free-standing (111) slab of polar orthorhombic (Pca21) Hf0.5Zr0.5O2 with 6 cation layers, polar axis c, Hf and Zr in alternate planes, with 1 × (OH⁻ added on the positive face and H⁺ added on the negative face), doped with 2 La for Hf and 1 O vacancy per 45 Å² cell, dopants in the outermost cation layer at the polarization's negative face | r2SCAN+rVV10 (remark: not checked against measurements; sensitive to the arrangement of H; the k-mesh can miss a band edge) | ionisation energy (polarization's positive face): 6.57 eV | ionisation energy (polarization's negative face): 5.34 eV | electron affinity (polarization's positive face): 2.48 eV | electron affinity (polarization's negative face): 1.25 eV | calculated band gap (counting any surface states): 4.1 eV
T-phase (P42/nmc) Hf0.5Zr0.5O2 (112) film with 8 layers of metal ions and vacuum on both sides, indexed on a 3.6 × 3.6 × 5.2 Å cell, Hf and Zr in alternate planes, with 1 × (O replaced by 2 Cl) on each face per 37 Å² cell | r2SCAN+rVV10 (remark: not checked against measurements; it may have no barrier to the lower form; only metastable; the k-mesh can miss a band edge) | ionisation energy (face with the higher vacuum level): 8.36 eV | ionisation energy (face with the lower vacuum level): 8.25 eV | electron affinity (face with the higher vacuum level): 4.41 eV | electron affinity (face with the lower vacuum level): 4.31 eV